First-principles data

When Be2CdS2Se [Imm2] is calculated with r²SCAN0, the theoretical minimum vertical band gap is 3.595 eV.